Sr2Ni3ZnGa4 in P-4m2 by PBEsol -> ΔEf -0.37 eV atom⁻¹
rhombohedral LiGaMn2O6 in R3, ferromagnetically ordered by PBEsol -> ΔEf -1.86 eV atom⁻¹
orthorhombic ordered Cd0.2Hg0.8Se0.2Te0.8 in Imm2 by optB88-vdW -> ΔEf -0.21 eV atom⁻¹
orthorhombic Cu2Au6In in Immm by r2SCAN+rVV10 (remark: doubtful: it includes the strain energy of another functional's geometry) -> ΔEf -0.06 eV atom⁻¹
LaGe in P63/mmc, started as wurtzite by PET-MAD-S 1.6 (machine-learned potential) -> ΔEf -0.47 eV atom⁻¹
triclinic Mg2CuAs2O8 in P-1 by r2SCAN (remark: doubtful: it includes the strain energy of another functional's geometry) -> ΔEf -1.89 eV atom⁻¹
tetragonal Ta3Fe2Au in P4/mmm by HSE06 (remark: doubtful: a missing or small moment may come from starting with too little spin, or none) -> ΔEf 0.27 eV atom⁻¹
trigonal Ba3Fe2SnO9 in P-3m1 by PBEsol -> ΔEf -2.08 eV atom⁻¹
TiPdAu in I4mm by SevenNet-0 (machine-learned potential) -> ΔEf -0.57 eV atom⁻¹
rhombohedral ordered Ga0.375Al0.625Sb0.875As0.125 in R3m by PBEsol -> ΔEf -0.14 eV atom⁻¹
tetragonal Y5AuIn4 in P4/mmm by PBEsol -> ΔEf -0.63 eV atom⁻¹
monoclinic Au2ZnSiS2Te2 in C2 by PBEsol+D3(BJ) (remark: doubtful: it includes the strain energy of another functional's geometry) -> ΔEf -0.08 eV atom⁻¹